Within rev-vdW-DF2//r2SCAN+rVV10, an inhibitor layer of 1-hexene (bound by BuCHCH2 → C6H11* + ½ H2) on bare Cu(111) (1.48 nm² cell) (remark: r2SCAN+rVV10 missed its lab check on layers' densities and losses) is found to have a reaction energy per added molecule from 0 to 0.7 per nm² of -0.03 eV, a reaction energy per added molecule from 0.7 to 1.3 per nm² of -0.04 eV and a reaction energy per added molecule from 1.3 to 2 per nm² of -0.04 eV.
An inhibitor layer of pyridine (bound by pyridine → C5H4N* + ½ H2) on clean W(110) (1.48 nm² supercell) was studied in r2SCAN+rVV10 (remark: this method missed its lab check on layers' densities and losses), where its reaction energy per added molecule from 4 to 4.7 per nm² equals -0.59 eV and its reaction energy per added molecule from 4.7 to 5.4 per nm² equals 0.14 eV.
Within optB88-vdW on rev-vdW-DF2 geometries, an ordered monolayer of the phosphonic acid C10H6F17O3P (R-PO(OH)2 → RPO3H* + H*, R = 1H,1H,2H,2H-perfluorodecyl, H* on a surface anion) on pristine (0001) face of the α polymorph of Al2O3 (remark: not checked against measurements; a small difference, which magnifies errors; at one density or more, protons moved, so the layer isn't quite the equation's product; at one density or more, includes a rearrangement of the surface) is found to have a differential reaction energy per molecule from 2.04 to 2.56 molecules/nm² (negative = favorable) of -6.0 eV and a differential reaction energy per molecule from 2.56 to 3.41 molecules/nm² (negative = favorable) of -2.7 eV.
Within r2SCAN+rVV10, an inhibitor layer of aniline (bound by aniline → C6H6N* + ½ H2) on clean TiN(100) (1.78 nm² supercell) (remark: this method missed its lab check on layers' densities and losses; its electronic state is in doubt) is found to have a reaction energy per added molecule from 0 to 0.6 per nm² of -1.27 eV, a reaction energy per added molecule from 0.6 to 1.1 per nm² of -1.30 eV, a reaction energy per added molecule from 1.1 to 1.7 per nm² of -1.36 eV, a reaction energy per added molecule from 1.7 to 2.2 per nm² of -1.28 eV, a reaction energy per added molecule from 2.2 to 2.8 per nm² of -1.20 eV and a reaction energy per added molecule from 2.8 to 3.4 per nm² of -1.24 eV.
Within rev-vdW-DF2//r2SCAN+rVV10, an inhibitor layer of butyl(dimethylamino)dimethylsilane (bound by SiMe2(nBu)(NMe2) + H* → SiC6H15* + C2H7N) on methylated amorphous SiO2 (a model of SiOCH), with 2.8 Si-CH3 and 1.4 OH per nm² (1.45 nm² cell) (remark: r2SCAN+rVV10 missed its lab check on layers' densities and losses; another form might fill its gaps; one patch of a glass that a learned potential made; the slab may have a lower form) is found to have a reaction energy per added molecule from 0 to 0.7 per nm² of -1.19 eV and a reaction energy per added molecule from 0.7 to 1.4 per nm² of 0.24 eV.
An inhibitor layer of 1,2-ethanedithiol (bound by ethanedithiol + OH* → C2H5S2* + H2O) on amorphous HfO2 film surface with an areal OH density of 6.7/nm² (1.19 nm² supercell) was studied in r2SCAN+rVV10 (remark: this method missed its lab check on layers' densities and losses; one patch of a glass that a learned potential made; the full layer is unfavourable at 200 °C and 100 Pa), where its reaction energy per added molecule from 2.5 to 3.3 per nm² equals 0.26 eV and its reaction energy per added molecule from 3.3 to 4.2 per nm² equals 0.77 eV.